Computed values

We ran PBE+U on Cr$_4$F$_6$Mn$_3$O$_6$ (I-43m) and found that its net magnetization is 1.42 μB per atom.
We ran CHGNet 0.3.0 (machine-learned potential) on HgBa2Ca2Cu3O8 (P4/mmm) (-0.75% biaxial strain in the (100) plane) and found that its mean atomic volume is 15.1 Å3/atom.